Y₃Ir₂PdAl₃ [P-62m] was studied in r2SCAN, where its L* equals 75, its color coordinate a* equals 2, its CIE b* equals -4 and its C* equals 5.